[HSE] diamond cubic Si (Fd-3m), In on Si's site, charge 0, spin 1/2, about Cs symmetry, nucleus: Si with 4 Si at 2.34 to 2.36 Å, 6.16 Å from the atom with the most spin (remark: the cell is far too small for this state; the isotropic part lacks core polarization): principal ²⁹Si hyperfine value (smallest in size) = 1.19 MHz, principal ²⁹Si hyperfine value (middle in size) = 1.30 MHz, principal ²⁹Si hyperfine value (largest in size) = -7.94 MHz
[r²SCAN] amorphous In-Ga oxide (In:Ga = 1:2), Ga atom (bonded to 4 O; 3.32 Å from the defect) at interstitial H (charge +1; as a hydroxyl; nearest metals Ga at 2.4 Å, Ga at 2.4 Å, Ga at 2.7 Å, Ga at 2.8 Å and Ga at 3.0 Å) (remark: not checked against measurements; a learned potential made the glass; includes a lasting rearrangement of the glass; without the cell's charged background, about 0.2 eV higher per unit of positive charge; with the core hole its sign may differ): initial-state Ga 1s binding-energy shift (relative to its element's mean in the defect-free film) = 0.08 eV, initial-state Ga 1s binding-energy shift (relative to the same atom without the defect) = 0.04 eV
[r2SCAN+rVV10] pristine Ru(0001), reaction Hf(NEtMe)4 → C12H31HfN4* + H* (by C-H scission; Hf(NEtMe)4 = tetrakis(ethylmethylamido)hafnium) at a full inhibitor layer of butanal (bound by butanal → C4H7O* + ½ H2; 3.8 per nm²), in-plane cell area 1.57 nm² (remark: an unconfirmed saddle; the inhibitors move aside, over an unknown barrier): reacting C-H distance at the transition state = 1.59 Å, reacting H-Ru distance at the transition state = 1.71 Å, reacting C-Ru distance at the transition state = 2.29 Å
[HSE] wurtzite-structure Al₀.₈₃Sc₀.₁₇N with 8.33% of its cation sites occupied by Lu, fully relaxed Al₃₆Sc₈Lu₄N₄₈ supercell, one special quasi-random structure (remark: this method missed its lab check): calculated band gap (counting any defect levels) = 4.9 eV
[HSE06 ΔSCF on r2SCAN+rVV10 geometries] a-SiO₂ (4.1 OH/nm²), C atom (in C11H24N3Zr; bonded to 3 H and N; C-N 1.44 Å; one of 2 alike) of reacted ZrCp(NMe2)3 (turned into C11H24N3Zr (with H from the slab, on O)), θ = 0.69 nm⁻² (remark: its lab check passed, but had no case like this; one small patch, and a learned potential made the glass; the surface is metastable, as it has a lower form; other products may be lower): core-level C 1s binding energy (from the vacuum level of the adsorbate-free surface, calibrated to one measured line) = 290.40 eV
[ωB97M-V//r2SCAN+rVV10] SiMe3(NHSiMe3) adsorbed on fluorinated monoclinic HfO2(001), with 7.6 bridging F per nm², molecular adsorption, coverage 0.95 nm⁻² (remark: not checked against measurements; one of several forms of this termination; the surface is metastable, as it has a lower form): adsorption energy (negative if bound) = -1.15 eV
[ωB97X-D3(BJ)] gaseous Zn(OtBu), name: (tert-butoxo)zinc: Zn-O distance = 1.825 Å
[LDA] anatase polymorph of TiO₂ with 1 Nd and 1 Ta incorporated substitutionally at Ti sites for every 8 formula units, minimum-energy configuration among those examined, symmetry P1, at zero applied stress, ideal anatase axes ordered a ≤ b (remark: the same calculation in r2SCAN+rVV10 missed its lab check; the cell is polar, so this may be a frozen ferroelectric's response): soft-mode frequency along a = 245 cm-1, soft-mode frequency along b = 76 cm-1, soft-mode frequency along c = 366 cm-1, soft-mode share of the ionic permittivity along a = 0.11, soft-mode share of the ionic permittivity along b = 0.47, soft-mode share of the ionic permittivity along c = 0.21
[r²SCAN] TiAl₃ (I4/mmm), vacancy-assisted Ga migration, Al sublattice, paired with V_Al, rich limits at the elemental references or the onset of spontaneous vacancy formation, other compounds not considered (remark: this method missed its lab check; an upper bound; diffusion in real samples may be far faster): activation energy of diffusion with equilibrium vacancies (Ti-rich) = 2.95 eV, activation energy of diffusion with equilibrium vacancies (Al-rich) = 3.54 eV
[transition-state theory on optB88-vdW//r2SCAN+rVV10] pristine Mo(110), reaction MoO2(acac)2 → C10H13MoO6* + H* (by C-H scission; MoO2(acac)2 = bis(acetylacetonato)dioxomolybdenum) at a full inhibitor layer of bis(dimethylamino)dimethylsilane (bound by SiMe2(NMe2)2 → SiC6H17N2* + ½ H2; 2.0 per nm²), less one molecule per cell,, 1.54 nm² surface unit cell, gas-phase pressure of 10 Pa (remark: not checked against measurements; assumes that the H is carried off; with estimated vibrations): log10 of the net rate per site in s⁻¹, ignoring competing reactions (150 °C) = 3.6, log10 of the net rate per site in s⁻¹, ignoring competing reactions (250 °C) = 4.1, log10 of the net rate per site in s⁻¹, ignoring competing reactions (350 °C) = 4.1
[transition-state theory on HSE06-D3(BJ)//r2SCAN+rVV10] amorphous Si3N4 with 4.3 NH2 and 4.3 NH per nm², MoO2Cl2 adsorbed on a full inhibitor layer of acetic acid (bound by AcOH + NH2* → C2H3O2* + NH3; 4.3 per nm²), less one molecule per cell,, 1.16 nm² cell (remark: not checked against measurements; one patch of a glass that a learned potential made; the slab has a lower form; with estimated vibrations): Arrhenius activation energy of molecular desorption (400 °C) = 1.40 eV, log10 of the rate constant of molecular desorption in s⁻¹ (250 °C) = 4.2, log10 of the rate constant of molecular desorption in s⁻¹ (400 °C) = 7.2, log10 of the rate constant of molecular desorption in s⁻¹ (550 °C) = 9.1
[harmonic transition-state theory on RPBE//rev-vdW-DF2] reaction IrCp(CO)2* + O* → Ir(cyclo[CCHCHCHCH])(CO)2* + OH* on Ir(211) (remark: a pose with a barely broken bond is lower): log10 of the forward rate constant in s⁻¹ (200 °C, per site at unit coverages) = -11.2, log10 of the forward rate constant in s⁻¹ (300 °C, per site at unit coverages) = -6.9, log10 of the forward rate constant in s⁻¹ (400 °C, per site at unit coverages) = -4.0
[r2SCAN-D4//ωB97X-D3(BJ)] BHCl⁻ formation by electron attachment to gas-phase BHCl₂ with loss of a neutral chlorine atom (remark: not checked against measurements): thermochemical threshold energy at 0 K = 4.67 eV
[HSE] V_O with added N near the a-SiO₂/a-InGaZnO₄ interface (model 2), at a depth of 0.5 Å in amorphous SiO₂ from interface 2 (remark: one site in one model): net spin moment (charge state 0) = 1 μB, length of the N atom's shortest bond, to Si (charge state 0) = 1.728 Å, intrinsic atomic orbital (IAO) charge of the N atom (charge state 0) = -1.07 e, largest Hirshfeld spin of one atom, on N (charge state 0) = 0.76 μB
[PBE0-D3(BJ)] gaseous SbCl2(NEt2): dipole moment = 3.70 D, HOMO energy = -6.85 eV, calculated HOMO-LUMO gap = 5.45 eV, zero-point energy = 370.5 kJ/mol, standard entropy at 298 K = 467 J/(mol K), harmonic wavenumber of the strongest infrared band = 334 cm-1
[HSE06 on r2SCAN+rVV10 geometries] Zr_Ti at the 180° (100) domain wall in tetragonal BaTiO₃, a and b constrained to SrTiO₃ substrate values, total defect charge q = 0, defect at x, y, z = (0.5, 0.5, 0.5) in the non-polar parent phase cell, one per 65 Å² of wall area (remark: not checked against measurements): binding energy to the wall (positive if they attract) = 0.027 eV, size of its energy difference between the two domains = 0.000 eV
[HSE] Zn-Ge co-doped wurtzite GaN with 16.7% Zn and 16.7% Ge on the cation sites, single-domain, fully relaxed Ga₃₂Zn₈Ge₈N₄₈ supercell, one special quasi-random structure (remark: the same calculation in r2SCAN+rVV10 missed its lab check): piezoelectric constant d33 = 2.5 pm/V, piezoelectric constant d31 = -1.3 pm/V, piezoelectric constant d15 = -2.9 pm/V, piezoelectric constant d33,f of a clamped film (along c) = 1.80 pm/V
[r²SCAN] vacancy-compensated Al-doped HfO₂ (monoclinic, P21/c) with 12.5% Al on cation sites and 3.12% vacancies on O sites, polar-phase (111) in-plane lattice, ε∥ = 0%, this phase in its lowest-energy epitaxial orientation, single quasirandom Hf₂₈Al₄O₆₂ supercell (remark: not checked against measurements): shortest edge of the pseudocubic cell = 5.050 Å, middle edge of the pseudocubic cell = 5.126 Å, longest edge of the pseudocubic cell = 5.382 Å
[HSE] B-Ta₂O₅, substitutional B on the Ta site (BTa) (remark: this charge state isn't settled): distance from the B atom to its nearest neighbour, O (charge -2) = 1.35 Å, displacement of the B atom from the lattice site (charge -2) = 1.12 Å
[r2SCAN with a full core hole] amorphous indium gallium zinc oxide with an atomic ratio of In:Ga:Zn = 2:1:2, O atom (of a hydroxyl; neighbours Zn at 2.11 Å (which has 4 O), In at 2.28 Å (5 O), In at 2.48 Å (5 O); H at 0.982 Å; 0.98 Å from the defect) at interstitial H (charge +1; as a hydroxyl; nearest metals In at 2.5 Å, Zn at 2.7 Å, In at 2.8 Å, Ga at 2.9 Å and In at 3.1 Å), 1 eV line broadening, absolute energy scale set by the measured peak of ZnO (remark: such values missed their lab check; a learned potential made the glass): peak energy of the O K-edge absorption (5th of 5 peaks) = 546.9 eV
[ωB97M-V with measured sublimation enthalpies and rev-vdW-DF2's formation energy of the solid] reaction Pt(CH3)2(CO)2(g) + SiH4(g) → PtSi(s) + 2 CO(g) + 2 H2(g) + 2 CH3(g) (remark: this method missed its lab check): reaction enthalpy at 298 K = 1.35 eV
[r2SCAN+rVV10//rev-vdW-DF2] SiN(C(CH3)(NCH3))(CH3) adsorbed on Si-terminated MnP-type RhSi(011) (axes b < a < c) (remark: the same calculation in rev-vdW-DF2 missed its lab check): formation energy (against CH4(g), NH3(g), SiH4(g) and H2(g)) = 2.40 eV
[HSE06-D3(BJ)//r2SCAN+rVV10 with a ωB97M-V cluster correction] Br-covered Ge(001)-2×1, reaction H(g) + Br* → HBr(g) (abstraction by a radical) at a surface Ge atom, in-plane supercell area 2.56 nm² (remark: not checked against measurements): adsorption energy before reaction (negative if bound) = 0.01 eV, reaction energy (from the separated reactants to the separated products) = -0.72 eV, reaction energy (from the separated reactants to the adsorbed products, before desorption) = -1.06 eV, desorption energy of the gaseous product = 0.34 eV
[HSE06 ΔSCF on r2SCAN+rVV10 geometries] hydroxylated monoclinic ZrO2(-111), with 4.5 bridging OH per nm², Si atom (bonded to N and 3 C) of intact adsorbed SiMe3(NMe2), coverage 0.75 per nm² (remark: not checked against measurements; a bond of the surface opens): core-level Si 2p3/2 binding-energy shift (relative to Si bonded to N and 3 C in gaseous SiMe3(NMe2)) = -0.22 eV
[r2SCAN with HSE06 band edges + a polaron self-interaction correction] ordered In₀.₁₂₅Al₀.₈₇₅N (Cm), substitutional Er on the Al site (ErAl), chemically ordered alloy, 2a site, 4 N neighbors, mean bond length 1.91 Å (remark: may be too deep; the host's gap may be too narrow; 4f levels left out): transition level above valence band (+1/0) = 0.24 eV, transition level below conduction band (+1/0) = 4.29 eV
[scalar-relativistic r2SCAN] an isolated pair of neutral C and In atoms, lowest electronic state found, the interaction energy over the bare nuclei's repulsion (remark: not checked against measurements): screening function (0.45 Å apart) = 0.0897, screening function (0.5 Å apart) = 0.0745, screening function (0.6 Å apart) = 0.0503, screening function (0.7 Å apart) = 0.0338, screening function (0.8 Å apart) = 0.0231, screening function (0.9 Å apart) = 0.0161
[one-shot HSE06 on r2SCAN+rVV10 orbitals and geometries] free-standing rutile (P42/mnm) GeO₂(100) slab with 6 cation layers, uncovered surfaces (remark: this method missed its lab check; the k-mesh can miss a band edge): ionisation energy (from the bulk band edge, mean of both faces) = 9.55 eV
[CCSD(T)//ωB97X-D3(BJ)] gas-phase dissociation dmae → CH2NMe2 + HCHO, parent molecule: 2-dimethylaminoethoxyl radical (remark: not checked against measurements): bond dissociation energy at 0 K = 0.13 eV
[r²SCAN] an extra Ru atom in hydrogenated amorphous silicon carbide (SiC:H) with 42% H, charge 0, mean over cells (remark: the glass is a bond-switching model): net spin moment (at the transition state of migration) = 0 μB, distance from Ru to its nearest atom (at the transition state of migration) = 1.78 Å, strain energy of the glass (at the transition state of migration) = 4.90 eV
[LAK on r2SCAN geometries] amorphous indium gallium zinc oxide with an atomic ratio of In:Ga:Zn = 1:2:1, In atom (bonded to 5 O at 2.08 to 2.18 Å), quenched sample no. 3, free of defects (remark: such values missed their lab check, which had only other elements; a learned potential made the glass): quadrupole coupling C_Q of ¹¹⁵In = 284 MHz
[CCSD(T)//PBE0-D3(BJ)] gas-phase reaction [ZrCl4]2 → 2 ZrCl4 (remark: not checked against measurements): dissociation enthalpy at 298 K = 43.0 kJ/mol
[HISS] Ga dangling bond (backed by two As and one O) with Si in place of the Ga near the interface of Al2O3 on cation-terminated In0.5Ga0.5As(001), distance into In₀.₅Ga₀.₅As from interface 1: 0.4 Å (upper cation-terminated (001) face of In₀.₅Ga₀.₅As, Al₂O₃ overlayer) (remark: one site in one model; a metastable level in HSE06; a nearby site is lower; a lower state of another sort isn't counted; the same calculation in HSE06 missed its lab check): transition level above valence band of In0.5Ga0.5As (-1/-2) = 0.79 eV